Calculated properties

Crystal, System, Theory, Remark, Result
gas-phase DEA reaction SbFBr2 + e⁻ → SbBr2 + F⁻, -, B2GP-PLYP-D3(BJ)//ωB97X-D3(BJ), not checked against measurements, thermodynamic threshold (T = 0 K) 1.14 eV
"amorphous mixed oxide of indium, gallium and zinc in the atomic proportions 2:3:1", "Ga atom (neighbours O at 1.88, 1.88 and 1.88 Å; nearest metal Ga at 3.01 Å; 2.19 Å from the defect) with the most spin in its sphere at an O vacancy (charge +1; the missing O was bonded to 2 Ga and 1 Zn; nearest metals Ga at 1.8 Å, Zn at 2.1 Å, Ga at 2.2 Å, Zn at 2.8 Å and Ga at 3.2 Å)", LAK on r2SCAN geometries, a learned potential made the glass; it may ionize in a larger cell; this form is never the stable one in HSE06, s-channel spin population in the atom's projector augmented-wave sphere 0.141 electrons; p-electron spin moment of the atom within its PAW sphere 0.094 electrons; net spin of d character in the atom's projector augmented-wave sphere 0.004 electrons